Simulation summary

## gas-phase abstraction Ti(CH3)2Cp2 + H → Ti(CH2)(CH3)Cp2 + H2
r2SCAN-D4//ωB97X-D3(BJ) results
remark: the same calculation in ωB97M-V missed its lab check on transition metals' reaction enthalpies
enthalpy change from reactants to products at 298 K: -43.7 kJ mol⁻¹

## Ge(001)-(2×1) with no spectator adsorbates around the reaction site, reaction Br* + H* → HBr(g) (recombinative desorption) at facing atoms of two dimer rows (Ge-Br and Ge-H), A = 2.56 nm² per surface cell
HSE06-D3(BJ)//r2SCAN+rVV10 results
remark: r2SCAN+rVV10 missed its lab check on barriers; no saddle was found
activation energy barrier (E_a): 1.79 eV

## Ru (space group P63/mmc), dissolved Ca
optB86b-vdW on r2SCAN geometries results
remark: the same calculation in r2SCAN missed its lab check on differences between solutes
equilibrium vacancy-mechanism diffusion activation energy Q, measured from its lowest-energy site: 4.36 eV

## aqueous Si(OH)3-CH2Si(OH)3 + H3O⁺ acid hydrolysis reaction (Si–C cleavage, cluster model of SiC or SiCO), 3 additional explicit water molecules, 1 M etchant, dissociative pathway
PBE0-D3(BJ)/SMD//B3LYP-D4 results
remark: this method missed its lab check; probably too high, as the hydronium must stay beside the bond
G(reactant complex) − G(separated reactants) at 25 °C: 21.9 kJ mol⁻¹
TS1 Gibbs energy minus the sum of the isolated reactant Gibbs energies (H transfer, T = 25 °C): 152.7 kJ mol⁻¹
G_rel of the first intermediate (uncleaved bond) at 25 °C, referenced to the free reactants: 129.0 kJ mol⁻¹
Gibbs free energy change ΔG on going from the separated reactants to the second TS (Si–C scission and hydrogen transfer) at 25 °C: 145.9 kJ mol⁻¹
free-energy change at 25 °C from the separated reactants to the second intermediate (in which the bond is broken and the site left vacant): 132.4 kJ mol⁻¹
product-complex free energy at 25 °C, referenced to the free reactants: -52.1 kJ mol⁻¹

## reaction Cu(hfac)(cod)* + O* → Cu(hfac)* + cyclo[CH(O)CH2CH2CHCHCH2CH2CH]* on Cu(111), cod: 1,5-cyclooctadiene, hfac: hexafluoroacetylacetonate
RPBE//rev-vdW-DF2 results
remark: the saddle is only one stage's, and another may be higher; the barrier may be far too high, as the path may not begin at the reactant's lowest pose; DFT didn't follow the whole path
E_act vs. separately adsorbed reactants: 2.52 eV

## magnesia (MgO), H–Ga complex (H_{i}–Ga_{Mg}), charge +1, spin 1/2, about C4v symmetry, nucleus: Mg with 6 O at 2.08 to 2.12 Å, 4.46 Å from the atom with the most spin, mean of 4 alike
HSE06 results
remark: this charge is never the stable one; the isotropic part lacks core polarization
smallest-magnitude principal value of the ²⁵Mg hyperfine tensor: -3.03 MHz
intermediate-magnitude principal value of the ²⁵Mg hyperfine tensor: -3.04 MHz
²⁵Mg principal hyperfine coupling constant of largest magnitude: -3.85 MHz

## the aqueous cleavage of the Si-O bond of Si(OH)3-OAs(OH)2 (a cluster model of arsenic-doped oxide) by H3PO4 with H3O⁺, 3 further explicit waters, etchant at 1 mol/L, its parts already together, associative path
ωB97M-V/SMD//B3LYP-D4 results
remark: this method missed its lab check; a structure keeps a stray imaginary mode
electronic energy of the reactant complex relative to the isolated reactants: -62.4 kJ mol⁻¹

## CH3CH2CH2N(CH3)CH3_ads → CH3CHCH2N(CH3)CH3_ads + H_ads on aluminum-terminated Ni2Al3(10-11)
harmonic transition-state theory on RPBE//rev-vdW-DF2 results
decadic logarithm of the forward rate coefficient in s⁻¹ at 200 °C: 0.8
decadic logarithm of the forward rate coefficient in s⁻¹ at 300 °C: 2.8
decadic logarithm of the forward rate coefficient in s⁻¹ at 400 °C: 4.2
log10 k_b (s⁻¹ per site, unit coverages) at 300 °C: -1.2
log10 of the fraction of gas-phase collisions with the surface that lead to reaction at 300 °C: -14.0

## elemental silicon (Si), Zn–Sb complex (Zn_{Si}–Sb_{Si}), M_tot = 1 μ_B at q = 0, M_tot = 0 μ_B at q = -1
DD-r2SCAN results
remark: such values missed their lab check
emission FWHM at 0 K for electron capture in charge state 0: 0.14 eV

## nickel disilicide (NiSi2) (space group Fm-3m, cubic), Hf diffusion via vacancies, Ni-site species + V_Ni pair, chemical-potential range cut off by elemental precipitation or spontaneous vacancies, stability against other compounds not imposed
PBEsol on r2SCAN geometries results
remark: the same calculation in r2SCAN missed its lab check; diffusion in real samples may be far faster
E_a for diffusion, equilibrium c_v, Ni-rich: 3.83 eV
E_a for diffusion, equilibrium c_v, Si-rich: 2.47 eV

## P atom occupying an Ru site in amorphous Ru70Ta30, averaged over the different sites
PBEsol on r2SCAN geometries results
remark: not checked against measurements; a learned potential made the glass
energy of substitution with P and Ru chemical potentials taken from the bulk elements: -1.52 eV

## Be/Si co-substituted wurtzite AlN with cation-site fractions of 4.17% Be and 4.17% Si, 0 GPa, one Al44Be2Si2N48 quasirandom supercell, spatially uniform +P to −P switching through P6_3/mmc
PBEsol results
remark: the same calculation in r2SCAN+rVV10 missed its lab check; real films switch at far lower fields
homogeneous-switching coercive field from the path's steepest slope, forward: 28.4 MV/cm
intrinsic E_c from the steepest slope of the path (backward): 28.8 MV/cm

## gaseous MoH, name: molybdenum monohydride
binary-encounter-Bethe (BEB) theory on G0W0 levels//ωB97X-D3(BJ) results
remark: not checked against measurements
total EI cross section (50 eV): 7.68 Å²
total EI cross section (70 eV): 7.63 Å²
total EI cross section (100 eV): 7.14 Å²
total EI cross section (200 eV): 5.45 Å²
total EI cross section (500 eV): 3.13 Å²
total EI cross section (1000 eV): 1.88 Å²

## wurtzite GaN (space group P63mc), B on Ga's site next to a vacancy of Ga, in its lowest form at each charge
HSE06 results
remark: not checked against measurements
(−/2−) level relative to the valence band maximum: 1.88 eV
pressure coefficient of the (-1/-2) transition level relative to the valence band maximum: 3 meV/GPa
rate of change with pressure of E_C − E_T for the (-1/-2) level: 35 meV/GPa

## HF2⁻-induced splitting of the Sn–N bond in the oxidized tin nitride surface model Sn(OH)3-NHSn(OH)3 under aqueous conditions, explicit solvation by 3 further H2O, 1 mol dm⁻³ etchant, mechanism in which the metal first coordinates the new ligand
PBE0-D3(BJ)/SMD//B3LYP-D4 results
remark: this method missed its lab check; includes the metal's uptake of water; the metal may hold too few waters; forms with a further bridge, which can be much lower, were left out
product-complex free energy at 25 °C, referenced to the free reactants: -151.7 kJ mol⁻¹

## baddeleyite-type hafnium dioxide, Li–Al complex (Li_{i}–Al_{Hf}), charge state +1, total spin 1/2, approximate point group C1
PBEsol on HSE06 geometries results
net spin magnetization summed over all Al sites: 0.00 electrons
net spin magnetization summed over all Hf sites: 0.00 electrons
net spin magnetization summed over all Li sites: 0.00 electrons
net spin magnetization summed over all O sites: 1.01 electrons

## amorphous SiOCN with 11% H (modelled as Si40O40N18C10H14), reaction Si-O + H2S → Si-SH + H-O of one molecule with one Si-O bond, at one 1.62 Å bond picked as typical, with the attacked Si bonded to 3 O and 1 N, and the leaving O to 2 Si at an angle of 120° to the bond
PBE0-D3(BJ) on r2SCAN+rVV10 geometries results
remark: the same calculation in r2SCAN+rVV10 missed its lab check on reaction energies; the glass is a bond-switching model; the attacked bond doesn't fully break
ΔE_rxn (vs. free molecule + empty glass, negative = favourable): 1.69 eV

## amorphous In-Zn-O with In:Zn = 2:1, O atom (bonded to 3 In; 3.99 Å from the defect) at an O vacancy (charge +2; the missing O was bonded to 3 In; nearest metals In at 2.0 Å, In at 2.3 Å, Zn at 3.3 Å, In at 3.3 Å and In at 3.6 Å)
r2SCAN results
remark: such values missed their lab check; a learned potential made the glass; the structure isn't a minimum in HSE06; includes a lasting rearrangement of the glass
¹⁷O C_Q: 4.95 MHz
EFG asymmetry parameter η: 0.39

## AlN(10-10), with one OH on each top Al and one H on each top N, band of the Al-O stretch of OH bonded to Al (2 modes per cell) at the reacting site after the step O-H* + HfCl4 → O-HfCl3* + HCl, 0.9 nm² cell
rev-vdW-DF2 results
remark: not checked against measurements; the product may have lower forms
per-cell infrared absorption intensity for light polarized normal to the surface: 14 km/mol

## Al-doped polar orthorhombic ZrO2 (Pca2₁) with Al on 12.5% of cation sites and charge-compensating vacancies on 3.12% of O sites, Zr28Al4O62 SQS supercell, one configuration, matched to the polar phase's (111) plane at 0% biaxial strain, own lowest-energy orientation
r2SCAN+rVV10 results
remark: the best-oriented polar phase is strongly distorted
volume per cation: 33.34 Å3
mean in-plane stress (tensile positive): -0.2 GPa

## baddeleyite (zirconium oxide), Ag substitutional on Zr, M_tot = 1 μ_B at q = 0, M_tot = 0 μ_B at q = -1
r2SCAN results
remark: one charge is never the lowest (negative U); the same atoms are lower as another defect; the host also self-traps holes; from an extrapolated curve; such barriers missed their lab check, and real ones can be far lower
E_b,p (classical, CC diagram, q = -1 before capture): 0.09 eV
Marcus barrier for hole capture in charge state -1: 0.12 eV

## O vacancy holding one H in amorphous In-Mg oxide (In:Mg = 5:1), mean value over the sites
HSE06 (relaxed in HSE06) results
remark: a learned potential made the glass; not checked against measurements; the RPA puts such levels lower in energy; only 6 of 12 sites gave a value; leaves out sites that trap nothing, so probably too deep for the whole film; some of its traps are shallow in r2SCAN, and may ionise in a larger cell
(+/−) level's depth below the conduction band minimum: -1.01 eV
CTL (+1/-1) depth from the CBM, including any downhill hop at each charge: -1.11 eV

## amorphous In-Ga-Zn oxide (In:Ga:Zn = 10:1:1), O atom (bonded to 1 In and 3 Zn; 3.45 Å from the defect) at an O vacancy holding one H (charge +1; as H on metal; the missing O was bonded to 3 In and 1 Zn; nearest metals In at 2.2 Å, In at 2.3 Å, Zn at 2.7 Å, In at 2.7 Å and Zn at 3.6 Å)
HSE06 on r2SCAN geometries results
remark: such values missed their lab check; a learned potential made the glass
¹⁷O C_Q: -2.65 MHz

## Al(111) (clean surface), ordered monolayer of the alcohol C8H18O (R-OH → RO* + ½ H2, R = octyl), 4.84 molecules per square nanometre, with 1 in the computational cell
rev-vdW-DF2 results
remark: this kind of calculation missed its lab check
height of the monolayer's topmost atom above that of the uncoated surface, excluding hydrogen atoms: 9.8 Å